Formula; Case; Method; Remark; ΔEB(Zn 1s, initial state) with respect to the pristine-film Zn average [eV]; Initial-state Zn 1s core-level binding energy shift relative to the same atom in the defect-free structure [eV]
a-InGaZnO4 (cooling rate 3 K/ps); "Zn atom (bonded to 4 O; 3.64 Å from the defect) at an O vacancy (charge 0; the missing O was bonded to 1 In, 1 Ga and 1 Zn; nearest metals In at 1.7 Å, Zn at 2.0 Å, Ga at 2.1 Å, Zn at 2.8 Å and Ga at 3.1 Å)"; r²SCAN; "not checked against measurements; a learned potential made the glass; it may ionize in a larger cell; with the core hole its sign may differ"; 0.25; 0.09